Calculated properties

r²SCAN gives K2AgMgF6 (P4/mmm) a Mg–F nearest-neighbor distance of 1.95 Å, an Ag–F nearest-neighbor distance of 2.05 Å and a K–F nearest-neighbor distance of 2.85 Å.